Calculations on a slab model of the orthorhombic Pca21 Hf0.5Zr0.5O2 (001) surface (free-standing, 6 cation layers) (polar axis: c, ordering: alternate Hf and Zr planes, cell area: 26 Å², adsorbed per face: 3 H2O/cell, positive-to-negative face transfer: 1 H⁺/cell) with r2SCAN+rVV10 (remark: not checked against measurements) yield a mean M–(μ_2-O) bond distance on the face with positive bound charge of 2.02 angstrom, an avg. Bader charge of O (CN = 2, +P surface) of -1.29 e, a mean length of the bonds from OH to its 2 coordinating metal ions at the positive polar termination of 2.18 angstrom, a mean atoms-in-molecules (AIM) charge of OH shared by 2 cations on the positively poled face of -0.69 e and a mean Bader charge of H2O bound to no cations (at the polarization's positive face) of 0.00 e.

With r2SCAN+rVV10, we obtain for a slab model of the orthorhombic Pca21 HfO2 (101) surface (free-standing, 6 cation layers) (polar axis ∥ c, adsorbate-free) (remark: not checked against measurements; it may have no barrier to the lower form; only metastable) a mean M–(μ_2-O) bond distance on the face with positive bound charge of 2.03 angstrom, an avg. Bader charge of O (CN = 2, +P surface) of -1.32 e, a mean M–(μ_3-O) bond distance on the face with positive bound charge of 2.16 angstrom and an avg. Bader charge of O (CN = 3, +P surface) of -1.31 e.